amorphous InGaZnO_x (In/Ga/Zn molar ratio 10/1/1), O atom (bonded to 4 In at 2.12 to 2.30 Å) (the lower in coupling of 2 such), sample 7, generated by quenching, no defect introduced by r²SCAN with semicore states (remark: such values missed their lab check; a learned potential made the glass) => quadrupole coupling C_Q of ¹⁷O -2.71 MHz